First-principles data

When Zr6CSb (R-3, rhombohedral) is calculated with MACE-MPA-0 (machine-learned potential) (remark: without LO-TO splitting), the highest zone-center phonon frequency is 484 cm-1.